First-principles data

interstitial oxygen near the interface between amorphous Al₂O₃ and the underlying amorphous SiO₂, amorphous SiO₂ layer, 5.5 Å away from interface 1, bonded to 2 silicon atom(s) when the charge is +1 and 2 when it is -2 / HSE06 (remark: one site in one model; the defect moves or rebonds away from this site; not converged with the cell's size; this method missed its lab check; includes rebonding) / ε_vert(+1→0) − E_VBM(a-Al₂O₃) 2.61 eV / relaxation energy after the vertical transition from charge +1 to 0 1.94 eV / ΔQ (+1/0) 5.8 amu^½ Å
initially bare Si(100), with buckled dimers (p(2×2)), after adsorbing 0.8 S per nm², 1.18 nm² cell / r2SCAN+rVV10 (remark: from a provisional projection) / average ICOHP of the S-Si bonds for added S coordinated to 2 Si -5.80 eV / ICOBI bond index of the S–Si bonds, averaged over added S with Si coordination number 2 0.93
monoclinic (P21/c) ZrO2 with Nb on 6.25% of the cation sites and N on 3.12% of the anion sites, stress-free, one quasi-random Zr30Nb2O62N2 cell / r2SCAN (remark: not checked against measurements) / energy referenced to the polar Pca21 structure -56.1 meV per formula unit
gas-phase dissociative ionization e⁻ + MgCp(iPr) → Mg(iPr)⁺ + Cp + 2 e⁻ / ωB97M-V//ωB97X-D3(BJ) (remark: not checked against measurements) / thermodynamic threshold (T = 0 K) 9.86 eV
hydroxylated (110) face of rutile SnO₂ with 4.7 terminal OH and 4.7 bridging OH per nm², reaction OH* + H2O2 → OOH* + H2O (surface group's replacement), cell cross-section 1.29 nm² parallel to the surface / r2SCAN+rVV10 (remark: sensitive to the slab's thickness) / Bader net atomic charge on the reacting Sn atom, transition state 2.55 e / Bader net atomic charge on the reacting H atom, transition state 0.64 e
cubic NaCl (sodium chloride) [Fm3̄m], shear plane (110), shear direction [11̄0], remaining stresses zero / r2SCAN (remark: past the first instability in r2SCAN) / relative volume change at 14.9% shear strain 4.1 % / relative volume change at 15.8% shear strain 4.5 % / relative volume change at 16.6% shear strain 5.0 % / relative volume change at 17.5% shear strain 5.5 % / relative volume change at 18.4% shear strain 6.0 % / relative volume change at 19.2% shear strain 6.5 %
wurtzite AlN alloyed with In and Gd at 12.5% and 12.5% of the cation sites, respectively, unstressed, one Al₃₆In₆Gd₆N₄₈ SQS, uniform polarity inversion across the flat-layer hexagonal state / r2SCAN (remark: the same calculation in r2SCAN+rVV10 missed its lab check; real films switch at far lower fields) / theoretical intrinsic coercivity from the steepest slope of the polarization-reversal path, forward 31.4 MV/cm / backward intrinsic coercive field (maximum-slope estimate from the switching path) 31.3 MV/cm
cubic intermetallic Al₃Sc [Pm3̄m], isolated 3.07 nm thick (111) slab, 13 layers of atoms, upper face decorated with ordered oxygen adatoms (3.5 nm⁻²), J ∥ [101̄], T = 300 K / PBEsol on rescaled r2SCAN geometries (remark: not checked against measurements) / ballistic conductance per unit width for a Fermi level shift of -0.2 eV 15.7 G₀/nm / ballistic conductance per unit width for a Fermi level shift of -0.1 eV 15.0 G₀/nm / ballistic conductance per unit width for a Fermi level shift of +0.1 eV 14.1 G₀/nm / ballistic conductance per unit width for a Fermi level shift of +0.2 eV 14.5 G₀/nm